## CuAl2(0 1 0) (P2_1/m), 5.6 Å film
r2SCAN meta-GGA results
density of electronic states g(E) within roughly 0.2 eV on either side of the Fermi level: 0.345 states/eV per atom

## CsCl-type TcV(1 1 0), 4.2 Å film
HSE12s results
density of electronic states g(E) within roughly 0.2 eV on either side of the Fermi level: 0.596 states/eV per atom